Computed values

Calculations on the MgCl₂(0001) (P3̄m1)/ZrSe₃(001) (P2₁/m) interface with r2SCAN+rVV10 yield a work of separation of 0.206 J m-2, a shortest interfacial contact distance of 3.58 Å and an interface dipole (ID) of -0.000557 eV.